compound & theory & remark & log10 k_fwd (s⁻¹) at 200 °C & log10 k_fwd (s⁻¹) at 300 °C & log10 k_fwd (s⁻¹) at 400 °C & log10(k_rev/s⁻¹) at 300 °C, per site at unit coverages \\
\hline
surface reaction CH3N(CH)NH2_ads → CH3NCH_ads + NH2_ads over Co(0001) & harmonic transition-state theory on optB88-vdW//rev-vdW-DF2 & the same calculation in rev-vdW-DF2 missed its lab check on barriers & 10.3 & 10.8 & 11.2 & -4.7 \\